Relaxed structures from a DFT study of the reaction O-H* + Si2Cl6 → O-Si(SiCl3)Cl2* + HCl (first ligand exchange; SiCl3 = trichlorosilyl) on hydroxylated monoclinic HfO2(-111), with 2.3 terminal OH, 2.3 bridging OH and 2.3 H2O per nm²

They can include metastable forms, forms that only their symmetry keeps from distorting, and reference structures, such as a clean host or a free molecule. Many lattices were held, and may come from another functional. Learned potentials proposed many of the starting structures, and made any amorphous part.

A slab (5 Cl, 23 H, 36 Hf, 84 O and 2 Si atoms), relaxed in r2SCAN+rVV10 with the first 54 atoms held:
150
Lattice="11.8704 0 0 -4.9449 11.0328 0 0 0 30" pbc="T T F"
H 5.781 0.335 6.001
H 0.175 4.016 6.002
H 6.436 7.677 6
H 2.74 1.61 6.149
H 3.403 8.965 6.148
O 3.085 2.509 6.249
H 2.27 3.106 6.204
H 9.008 5.277 6.155
H 8.532 6.772 6.204
O 3.746 9.864 6.249
H 2.931 10.46 6.204
O -2.521 6.178 6.25
O 6.57 0.337 6.549
O 7.226 7.679 6.548
O 0.965 4.016 6.55
H 7.351 2.435 6.778
H 1.745 6.111 6.779
H -3.86 9.795 6.774
O 7.866 3.129 7.224
O 2.26 6.805 7.224
O -3.345 10.486 7.223
O 10.631 0.476 7.784
O 5.025 4.154 7.785
O -0.58 7.831 7.784
O 4.208 0.469 7.934
O -1.397 4.146 7.936
O 4.867 7.824 7.936
Hf 9.511 2.274 8.338
Hf 3.906 5.952 8.338
Hf -1.699 9.63 8.337
Hf 3.778 2.548 8.42
Hf -1.828 6.225 8.42
Hf 4.438 9.903 8.42
O 8.237 0.675 8.486
O 2.632 4.353 8.487
O -2.974 8.031 8.483
Hf 6.253 0.118 8.598
O 1.75 1.951 8.561
Hf 0.649 3.796 8.598
O 8.016 5.628 8.565
Hf 6.913 7.473 8.598
O 2.41 9.307 8.561
Hf 0.501 0.396 8.899
Hf 6.766 4.074 8.9
Hf 1.161 7.751 8.899
O 5.815 2.093 9.198
O 0.21 5.771 9.199
O 6.476 9.449 9.198
O -0.583 2.231 9.48
O 5.682 5.909 9.48
O 0.077 9.586 9.479
O 8.479 3.11 9.806
O 2.873 6.789 9.806
O -2.731 10.466 9.805
O 3.737 2.827 10.456
O -1.866 6.513 10.465
O 4.395 10.201 10.455
O 6.612 0.161 10.835
O 1.009 3.854 10.845
O 7.276 7.517 10.839
O 0.201 0.294 11.02
O 6.467 3.966 11.019
O 0.867 7.638 11.023
Hf 5.466 1.99 11.359
Hf -0.152 5.674 11.355
Hf 6.122 9.356 11.354
O 4.21 0.409 11.628
Hf -0.27 2.299 11.638
O -1.402 4.094 11.618
Hf 5.996 5.967 11.609
O 4.862 7.773 11.598
Hf 0.392 9.645 11.618
O 9.645 1.687 11.818
Hf 8.508 3.484 11.816
O 4.022 5.365 11.798
Hf 2.909 7.176 11.803
O -1.57 9.034 11.798
Hf -2.704 10.841 11.809
Hf 8.388 0.097 12.038
Hf 2.797 3.761 12.027
Hf -2.822 7.454 12.042
O 1.757 1.804 12.385
O 8.027 5.48 12.393
O 2.421 9.166 12.39
O 7.236 1.932 12.565
O 1.615 5.612 12.613
O -3.978 9.297 12.561
O 4.524 2.936 12.932
O 5.17 10.298 12.925
O -1.064 6.612 12.959
O 5.982 6.294 13.612
O 0.388 9.927 13.642
O -0.248 2.66 13.664
O 3.187 7.235 13.918
O -2.391 10.905 13.935
O 8.817 3.535 13.959
O 2.439 3.656 14.146
O -3.182 7.359 14.153
O 3.072 11.007 14.18
Hf 1.472 1.7 14.525
Hf 7.705 5.389 14.524
Hf 2.122 9.044 14.539
Hf 1.975 5.614 14.714
O 5.598 1.397 14.849
Hf 7.582 1.952 14.786
O 6.242 8.767 14.827
Hf -3.634 9.314 14.78
O 0.236 0.123 14.893
O 6.486 3.802 14.888
Hf 4.471 3.233 14.98
O 0.008 5.092 15.04
Hf -1.15 6.908 14.989
O 0.926 7.447 15.037
Hf 5.121 10.569 14.963
Hf 4.976 7.183 15.087
Hf -0.627 10.858 15.091
Hf -1.322 3.49 15.157
O 9.63 1.586 15.438
O 3.972 5.336 15.437
O -1.593 8.985 15.455
O 3.225 1.634 15.622
O 9.466 5.345 15.567
O 3.87 8.969 15.629
O 6.645 6.385 16.14
O 0.489 2.653 16.186
O 1.029 10.028 16.196
H 7.155 7.123 16.549
H 1.548 10.731 16.63
O 7.271 1.681 16.829
O 1.92 4.59 16.816
O 7.867 8.831 16.783
O 5.148 3.122 17.12
O 5.783 10.462 17.147
H 6.009 2.583 17.161
H 6.568 9.83 17.182
O -0.815 7.122 17.264
H 11.098 0.295 17.366
H 8.059 1.723 17.381
H -0.279 7.924 17.356
H -3.228 8.772 17.351
H 2.416 5.098 17.477
Si 0.791 3.552 17.55
H 4.573 2.804 17.829
Cl -1.385 3.686 17.854
H -0.426 6.458 17.87
Cl 2.123 0.234 18.401
Si 1.686 2.105 19.153
Cl 0.848 5.191 19.275
Cl 3.459 2.824 19.905
Cl 0.387 1.814 20.688

A slab (5 Cl, 23 H, 36 Hf, 84 O and 2 Si atoms), relaxed in r2SCAN+rVV10 with the first 54 atoms held:
150
Lattice="11.8704 0 0 -4.9449 11.0328 0 0 0 30" pbc="T T F"
H 5.781 0.335 6.001
H 0.175 4.016 6.002
H 6.436 7.677 6
H 2.74 1.61 6.149
H 3.403 8.965 6.148
O 3.085 2.509 6.249
H 2.27 3.106 6.204
H 9.008 5.277 6.155
H 8.532 6.772 6.204
O 3.746 9.864 6.249
H 2.931 10.46 6.204
O -2.521 6.178 6.25
O 6.57 0.337 6.549
O 7.226 7.679 6.548
O 0.965 4.016 6.55
H 7.351 2.435 6.778
H 1.745 6.111 6.779
H -3.86 9.795 6.774
O 7.866 3.129 7.224
O 2.26 6.805 7.224
O -3.345 10.486 7.223
O 10.631 0.476 7.784
O 5.025 4.154 7.785
O -0.58 7.831 7.784
O 4.208 0.469 7.934
O -1.397 4.146 7.936
O 4.867 7.824 7.936
Hf 9.511 2.274 8.338
Hf 3.906 5.952 8.338
Hf -1.699 9.63 8.337
Hf 3.778 2.548 8.42
Hf -1.828 6.225 8.42
Hf 4.438 9.903 8.42
O 8.237 0.675 8.486
O 2.632 4.353 8.487
O -2.974 8.031 8.483
Hf 6.253 0.118 8.598
O 1.75 1.951 8.561
Hf 0.649 3.796 8.598
O 8.016 5.628 8.565
Hf 6.913 7.473 8.598
O 2.41 9.307 8.561
Hf 0.501 0.396 8.899
Hf 6.766 4.074 8.9
Hf 1.161 7.751 8.899
O 5.815 2.093 9.198
O 0.21 5.771 9.199
O 6.476 9.449 9.198
O -0.583 2.231 9.48
O 5.682 5.909 9.48
O 0.077 9.586 9.479
O 8.479 3.11 9.806
O 2.873 6.789 9.806
O -2.731 10.466 9.805
O 3.74 2.827 10.449
O -1.867 6.515 10.462
O 4.392 10.199 10.459
O 6.615 0.159 10.838
O 1.007 3.855 10.841
O 7.275 7.516 10.839
O 0.199 0.29 11.021
O 6.469 3.964 11.018
O 0.867 7.644 11.022
Hf 5.473 1.987 11.35
Hf -0.153 5.675 11.353
Hf 6.12 9.357 11.357
O 4.21 0.409 11.621
Hf -0.273 2.297 11.635
O -1.401 4.092 11.615
Hf 5.996 5.966 11.608
O 4.862 7.772 11.603
Hf 0.389 9.65 11.63
O 9.645 1.684 11.815
Hf 8.51 3.479 11.818
O 4.023 5.368 11.797
Hf 2.906 7.181 11.802
O -1.569 9.032 11.799
Hf -2.701 10.835 11.808
Hf 8.389 0.096 12.047
Hf 2.794 3.768 12.009
Hf -2.824 7.454 12.039
O 1.762 1.803 12.367
O 8.032 5.476 12.388
O 2.415 9.168 12.403
O 7.236 1.931 12.572
O 1.613 5.623 12.6
O -3.976 9.292 12.564
O 4.528 2.935 12.91
O 5.169 10.293 12.933
O -1.068 6.616 12.952
O 5.989 6.295 13.612
O -0.253 2.645 13.662
O 0.383 9.949 13.661
O 3.184 7.226 13.92
O -2.383 10.895 13.941
O 8.839 3.533 13.965
O 2.441 3.673 14.117
O -3.191 7.345 14.153
O 3.076 11.015 14.193
Hf 1.475 1.69 14.491
Hf 7.724 5.384 14.513
Hf 2.116 9.05 14.547
Hf 1.97 5.613 14.71
Hf 7.59 1.958 14.803
O 6.493 3.812 14.843
O 6.246 8.756 14.837
Hf -3.629 9.306 14.785
O 0.242 0.111 14.884
O 5.601 1.406 14.893
Hf 4.469 3.236 14.936
O 0.01 5.082 14.994
Hf -1.151 6.905 14.979
Hf 5.128 10.571 14.976
Hf 4.972 7.185 15.075
O 0.923 7.445 15.056
Hf -0.634 10.864 15.137
Hf -1.3 3.485 15.177
O -1.588 8.956 15.432
O 9.635 1.585 15.465
O 3.978 5.333 15.462
O 3.23 1.676 15.559
O 9.47 5.335 15.589
O 3.869 8.965 15.622
O 0.541 2.619 16.161
O 6.625 6.347 16.162
O 1.047 10.023 16.201
H 7.138 7.079 16.574
H 1.552 10.717 16.661
O 7.259 1.774 16.849
O 1.888 4.629 16.813
O 7.858 8.844 16.792
O 5.108 3.243 17.122
O 5.763 10.396 17.149
H 5.931 2.65 17.178
H 6.575 9.791 17.172
H 5.44 4.14 17.281
O -0.851 6.979 17.267
H 8.036 1.808 17.417
H 2.49 5.051 17.442
H -3.25 8.865 17.382
H 10.995 0.202 17.534
H -0.154 7.603 17.511
Si 0.991 3.393 17.56
H -0.715 6.163 17.776
Cl -1.219 3.687 17.876
Cl -1.908 11.011 17.963
Si 2.108 1.681 18.805
Cl 1.169 4.603 19.477
Cl 0.54 0.827 19.84
Cl 3.526 2.297 20.125

A slab (5 Cl, 23 H, 36 Hf, 84 O and 2 Si atoms), relaxed in r2SCAN+rVV10 with the first 54 atoms held:
150
Lattice="11.8704 0 0 -4.9449 11.0328 0 0 0 30" pbc="T T F"
H 5.781 0.335 6.001
H 0.175 4.016 6.002
H 6.436 7.677 6
H 2.74 1.61 6.149
H 3.403 8.965 6.148
O 3.085 2.509 6.249
H 2.27 3.106 6.204
H 9.008 5.277 6.155
H 8.532 6.772 6.204
O 3.746 9.864 6.249
H 2.931 10.46 6.204
O -2.521 6.178 6.25
O 6.57 0.337 6.549
O 7.226 7.679 6.548
O 0.965 4.016 6.55
H 7.351 2.435 6.778
H 1.745 6.111 6.779
H -3.86 9.795 6.774
O 7.866 3.129 7.224
O 2.26 6.805 7.224
O -3.345 10.486 7.223
O 10.631 0.476 7.784
O 5.025 4.154 7.785
O -0.58 7.831 7.784
O 4.208 0.469 7.934
O -1.397 4.146 7.936
O 4.867 7.824 7.936
Hf 9.511 2.274 8.338
Hf 3.906 5.952 8.338
Hf -1.699 9.63 8.337
Hf 3.778 2.548 8.42
Hf -1.828 6.225 8.42
Hf 4.438 9.903 8.42
O 8.237 0.675 8.486
O 2.632 4.353 8.487
O -2.974 8.031 8.483
Hf 6.253 0.118 8.598
O 1.75 1.951 8.561
Hf 0.649 3.796 8.598
O 8.016 5.628 8.565
Hf 6.913 7.473 8.598
O 2.41 9.307 8.561
Hf 0.501 0.396 8.899
Hf 6.766 4.074 8.9
Hf 1.161 7.751 8.899
O 5.815 2.093 9.198
O 0.21 5.771 9.199
O 6.476 9.449 9.198
O -0.583 2.231 9.48
O 5.682 5.909 9.48
O 0.077 9.586 9.479
O 8.479 3.11 9.806
O 2.873 6.789 9.806
O -2.731 10.466 9.805
O 3.735 2.824 10.457
O -1.866 6.511 10.464
O 4.394 10.198 10.457
O 6.611 0.16 10.836
O 1.009 3.854 10.846
O 7.275 7.518 10.839
O 0.2 0.293 11.019
O 6.467 3.964 11.018
O 0.867 7.638 11.022
Hf 5.465 1.989 11.359
Hf -0.152 5.674 11.356
Hf 6.12 9.356 11.356
O 4.211 0.408 11.635
Hf -0.271 2.297 11.637
O -1.401 4.094 11.62
Hf 5.996 5.965 11.606
O 4.863 7.772 11.605
Hf 0.391 9.644 11.619
O 9.643 1.686 11.813
Hf 8.509 3.483 11.815
O 4.02 5.365 11.795
Hf 2.908 7.175 11.803
O -1.571 9.034 11.796
Hf -2.704 10.841 11.809
Hf 8.389 0.095 12.041
Hf 2.796 3.76 12.03
Hf -2.822 7.454 12.041
O 1.756 1.802 12.387
O 8.027 5.48 12.389
O 2.419 9.165 12.392
O 7.236 1.93 12.566
O 1.617 5.614 12.613
O -3.978 9.298 12.561
O 4.526 2.939 12.932
O 5.173 10.304 12.93
O -1.064 6.617 12.956
O 5.977 6.275 13.611
O 0.384 9.919 13.646
O -0.254 2.644 13.662
O 3.186 7.24 13.922
O -2.403 10.9 13.938
O 8.813 3.539 13.955
O 2.436 3.654 14.146
O -3.185 7.354 14.151
O 3.069 10.999 14.182
Hf 1.465 1.697 14.53
Hf 7.705 5.383 14.521
Hf 2.121 9.046 14.544
Hf 1.971 5.613 14.716
O 5.595 1.391 14.848
Hf 7.58 1.949 14.781
O 6.238 8.755 14.801
Hf -3.637 9.308 14.777
O 0.233 0.112 14.938
O 6.487 3.797 14.896
Hf 4.469 3.23 14.98
O 0.002 5.092 15.016
Hf -1.152 6.904 14.987
O 0.926 7.447 15.048
Hf 5.133 10.578 14.97
Hf 4.976 7.177 15.076
Hf -0.633 10.855 15.093
Hf -1.323 3.487 15.156
O 9.62 1.588 15.417
O 3.969 5.333 15.438
O -1.598 8.981 15.458
O 3.223 1.635 15.616
O 9.464 5.344 15.567
O 3.866 8.969 15.658
O 6.64 6.383 16.139
O 0.492 2.668 16.163
O 1.028 10.034 16.2
H 7.157 7.12 16.543
H 1.54 10.755 16.615
O 7.276 1.659 16.828
O 1.895 4.606 16.823
O 7.861 8.819 16.782
O 5.147 3.113 17.121
H 6.004 2.572 17.163
H 6.608 9.799 17.17
O 5.756 10.347 17.162
O -0.817 7.103 17.267
H -3.231 8.781 17.349
H 8.073 1.721 17.366
H -0.272 7.898 17.369
Si 0.786 3.534 17.546
H 2.372 5.115 17.497
H 5.104 9.822 17.64
H 4.574 2.803 17.836
Cl -1.381 3.695 17.842
H -0.441 6.431 17.872
Cl 2.209 0.212 18.367
Si 1.692 2.059 19.119
Cl 0.851 5.159 19.304
Cl 3.444 2.815 19.899
Cl 0.39 1.73 20.643

A slab (5 Cl, 23 H, 36 Hf, 84 O and 2 Si atoms), relaxed in r2SCAN+rVV10 with the first 54 atoms held:
150
Lattice="11.8704 0 0 -4.9449 11.0328 0 0 0 30" pbc="T T F"
H 5.781 0.335 6.001
H 0.175 4.016 6.002
H 6.436 7.677 6
H 2.74 1.61 6.149
H 3.403 8.965 6.148
O 3.085 2.509 6.249
H 2.27 3.106 6.204
H 9.008 5.277 6.155
H 8.532 6.772 6.204
O 3.746 9.864 6.249
H 2.93 10.46 6.204
O -2.521 6.178 6.25
O 6.57 0.337 6.549
O 7.226 7.679 6.548
O 0.964 4.016 6.55
H 7.351 2.435 6.778
H 1.745 6.111 6.779
H -3.86 9.795 6.774
O 7.866 3.129 7.224
O 2.26 6.805 7.224
O -3.345 10.486 7.223
O 10.631 0.476 7.784
O 5.026 4.154 7.785
O -0.58 7.831 7.784
O 4.208 0.469 7.934
O -1.398 4.146 7.936
O 4.867 7.824 7.936
Hf 9.511 2.274 8.338
Hf 3.906 5.952 8.338
Hf -1.699 9.63 8.337
Hf 3.778 2.548 8.42
Hf -1.828 6.225 8.42
Hf 4.438 9.903 8.42
O 8.237 0.675 8.486
O 2.632 4.353 8.487
O -2.974 8.031 8.483
Hf 6.253 0.118 8.598
O 1.75 1.951 8.561
Hf 0.649 3.796 8.598
O 8.016 5.628 8.565
Hf 6.913 7.473 8.598
O 2.41 9.307 8.561
Hf 0.501 0.396 8.9
Hf 6.766 4.074 8.9
Hf 1.161 7.751 8.899
O 5.815 2.093 9.198
O 0.21 5.771 9.199
O 6.476 9.449 9.198
O -0.583 2.231 9.48
O 5.682 5.909 9.48
O 0.077 9.586 9.479
O 8.479 3.11 9.806
O 2.873 6.789 9.806
O -2.731 10.466 9.805
O 3.738 2.829 10.452
O -1.866 6.516 10.464
O 4.395 10.202 10.457
O 6.614 0.159 10.835
O 1.008 3.854 10.843
O 7.276 7.518 10.839
O 0.201 0.293 11.021
O 6.468 3.966 11.019
O 0.867 7.641 11.023
Hf 5.469 1.988 11.353
Hf -0.153 5.675 11.356
Hf 6.121 9.357 11.356
O 4.21 0.409 11.621
Hf -0.271 2.299 11.638
O -1.401 4.093 11.616
Hf 5.996 5.968 11.608
O 4.861 7.773 11.596
Hf 0.391 9.647 11.62
O 9.646 1.686 11.819
Hf 8.509 3.481 11.816
O 4.024 5.366 11.802
Hf 2.907 7.177 11.803
O -1.569 9.035 11.801
Hf -2.704 10.84 11.81
Hf 8.388 0.097 12.043
Hf 2.794 3.763 12.019
Hf -2.821 7.457 12.042
O 1.759 1.804 12.382
O 8.031 5.48 12.387
O 2.419 9.165 12.396
O 7.236 1.931 12.566
O 1.614 5.616 12.609
O -3.978 9.295 12.564
O 4.523 2.929 12.918
O 5.168 10.294 12.93
O -1.067 6.613 12.959
O 5.992 6.309 13.609
O 0.39 9.946 13.646
O -0.248 2.657 13.664
O 3.19 7.23 13.92
O -2.389 10.9 13.936
O 8.829 3.537 13.959
O 2.443 3.664 14.135
O -3.182 7.358 14.156
O 3.07 11.013 14.186
Hf 1.471 1.698 14.519
Hf 7.717 5.389 14.51
Hf 2.121 9.048 14.541
Hf 1.974 5.614 14.716
Hf 7.587 1.96 14.794
O 6.487 3.815 14.836
O 6.245 8.763 14.837
Hf -3.632 9.312 14.787
O 0.238 0.12 14.891
O 5.602 1.408 14.884
Hf 4.465 3.228 14.954
O 0.008 5.094 15.023
Hf -1.149 6.908 14.991
O 0.925 7.449 15.03
Hf 5.124 10.572 14.97
Hf 4.974 7.188 15.078
Hf -0.63 10.86 15.103
Hf -1.313 3.49 15.166
O 9.633 1.583 15.44
O 3.985 5.335 15.453
O -1.591 8.984 15.46
O 3.233 1.643 15.594
O 9.466 5.344 15.575
O 3.869 8.97 15.626
O 0.507 2.653 16.175
O 6.625 6.35 16.16
O 1.031 10.023 16.199
H 7.14 7.086 16.568
H 1.543 10.718 16.651
O 7.268 1.765 16.839
O 1.912 4.606 16.8
O 7.861 8.819 16.787
O 5.131 3.25 17.12
H 5.953 2.657 17.174
H 6.575 9.818 17.18
O 5.78 10.439 17.15
H 5.461 4.147 17.279
O -0.802 7.099 17.266
H 11.061 0.268 17.431
H 8.046 1.793 17.407
H -0.268 7.899 17.381
H -3.244 8.791 17.37
H 2.439 5.086 17.456
Si 0.834 3.526 17.556
Cl -1.363 3.66 17.847
H -0.423 6.424 17.865
Cl 2.339 0.217 18.289
Si 1.763 2.03 19.109
Cl 0.869 5.127 19.284
Cl 3.387 2.76 20.086
Cl 0.303 1.555 20.458

A slab (5 Cl, 23 H, 36 Hf, 84 O and 2 Si atoms), relaxed in r2SCAN+rVV10 with the first 54 atoms held:
150
Lattice="11.8704 0 0 -4.9449 11.0328 0 0 0 30" pbc="T T F"
H 5.781 0.335 6.001
H 0.175 4.016 6.002
H 6.436 7.677 6
H 2.74 1.61 6.149
H 3.403 8.965 6.148
O 3.085 2.509 6.249
H 2.27 3.106 6.204
H 9.008 5.277 6.155
H 8.532 6.772 6.205
O 3.746 9.864 6.249
H 2.931 10.46 6.204
O -2.521 6.178 6.25
O 6.57 0.337 6.549
O 7.226 7.679 6.548
O 0.965 4.016 6.55
H 7.351 2.435 6.778
H 1.745 6.111 6.779
H -3.86 9.795 6.774
O 7.866 3.129 7.224
O 2.26 6.805 7.224
O -3.345 10.486 7.223
O 10.631 0.476 7.784
O 5.025 4.154 7.785
O -0.58 7.831 7.784
O 4.208 0.469 7.934
O -1.397 4.146 7.936
O 4.867 7.824 7.936
Hf 9.511 2.274 8.338
Hf 3.906 5.952 8.338
Hf -1.699 9.63 8.337
Hf 3.778 2.548 8.42
Hf -1.828 6.225 8.42
Hf 4.438 9.903 8.42
O 8.237 0.675 8.486
O 2.632 4.353 8.487
O -2.974 8.031 8.483
Hf 6.253 0.118 8.598
O 1.75 1.951 8.561
Hf 0.649 3.796 8.598
O 8.016 5.628 8.565
Hf 6.913 7.473 8.598
O 2.41 9.307 8.561
Hf 0.501 0.396 8.899
Hf 6.766 4.074 8.9
Hf 1.161 7.751 8.899
O 5.815 2.093 9.198
O 0.21 5.771 9.199
O 6.476 9.449 9.198
O -0.583 2.231 9.48
O 5.682 5.909 9.48
O 0.077 9.586 9.479
O 8.479 3.11 9.806
O 2.873 6.789 9.806
O -2.731 10.466 9.805
O 3.744 2.857 10.466
O -1.863 6.534 10.454
O 4.403 10.208 10.454
O 6.617 0.18 10.843
O 1.017 3.84 10.839
O 7.279 7.52 10.832
O 0.204 0.292 11.021
O 6.472 3.968 11.024
O 0.862 7.648 11.023
Hf 5.449 2.003 11.365
Hf -0.137 5.676 11.354
Hf 6.127 9.348 11.353
O 4.199 0.413 11.58
Hf -0.266 2.298 11.609
O -1.402 4.092 11.571
Hf 5.999 5.976 11.615
O 4.864 7.769 11.589
Hf 0.392 9.658 11.626
O 9.64 1.691 11.823
Hf 8.516 3.504 11.799
O 4.045 5.36 11.822
Hf 2.903 7.162 11.807
O -1.558 9.038 11.833
Hf -2.699 10.839 11.812
Hf 8.397 0.095 12.026
Hf -2.817 7.451 12.036
Hf 2.792 3.778 12.058
O 1.765 1.809 12.386
O 8.029 5.494 12.388
O 2.428 9.169 12.371
O 7.233 1.949 12.594
O 1.632 5.612 12.563
O -3.976 9.291 12.564
O -1.115 6.562 12.936
O 5.162 10.269 12.929
O 4.51 2.897 12.973
O -0.25 2.682 13.618
O 6.024 6.34 13.626
O 0.428 10.062 13.639
O 8.834 3.573 13.922
O 3.24 7.239 13.93
O -2.365 10.907 13.941
O 8.042 0.001 14.179
O 2.422 3.69 14.201
O -3.171 7.362 14.187
Hf 1.477 1.71 14.496
Hf 7.741 5.402 14.527
Hf 2.146 9.054 14.493
Hf 7.602 1.988 14.716
O 0.872 7.498 14.723
O 0.22 0.151 14.794
Hf 1.999 5.669 14.792
Hf -3.611 9.34 14.785
O 6.504 3.822 14.882
O 6.27 8.789 14.909
O 5.664 1.405 15.037
Hf 4.481 3.256 15.036
O 0.018 5.099 14.972
Hf -1.131 6.916 14.969
Hf 5.128 10.583 14.964
Hf -1.275 3.525 15.091
Hf 4.999 7.191 15.104
Hf -0.611 10.867 15.148
O 4.044 5.309 15.431
O 9.578 1.649 15.473
O -1.573 8.985 15.452
O 3.204 1.639 15.588
O 9.484 5.306 15.636
O 3.882 8.988 15.628
O 0.334 2.592 16.184
O 6.676 6.373 16.172
O 1.054 9.869 16.17
H 7.188 7.064 16.628
H 0.869 3.187 16.731
O 1.754 5.712 16.843
O -3.924 9.171 16.837
H 1.554 10.396 16.803
O 7.339 2.039 16.953
H 6.485 2.529 17.143
O -0.42 7.053 17.11
O 5.833 10.668 17.119
H 11.121 0.539 17.202
O 4.921 3.085 17.181
H 0.438 6.507 17.176
H -0.127 7.977 17.164
H 6.654 10.072 17.171
H 2.532 5.646 17.403
H -3.138 9.194 17.392
H 8.024 2.355 17.553
Cl 4.107 0.253 18.145
Si 4.229 2.346 18.392
Cl 2.321 2.96 18.819
Cl 7.211 3.7 19.851
Si 5.513 2.651 20.343
Cl 6.089 0.883 21.176
Cl 4.505 3.736 21.739
